First-principles data

Crystal & Case & Method & Remark & Result \\
\hline
bare alpha-Al$_{2}$O$_{3}$ (0001) & O atom (bonded to C and Ti, and to Al of the surface; one of 3 alike) of intact adsorbed Ti(OMe)4, adsorbate coverage of 0.73 per nm² & r2SCAN+rVV10 & - & length of the O–C bond 1.42 Å; length of the O–Ti bond 2.04 Å; adsorbate–surface O–Al bond length 1.80 Å; Δz above the uppermost heavy atom of the adsorbate-free surface 1.9 Å \\
hydroxylated rutile SnO2(110), with 4.7 terminal OH and 4.7 bridging OH per nm² & O atom (in C2H3O2; bonded to C; accepting an H bond from O) of the adsorbed product of the step OH* + AcOH → OAc* + H2O, coverage 0.78 per nm² & r2SCAN+rVV10 & the product may have lower forms & length of the O–C bond 1.24 Å; r(H···A) as hydrogen-bond acceptor from O–H 1.43 Å; Δz above the uppermost heavy atom of the adsorbate-free surface 1.2 Å \\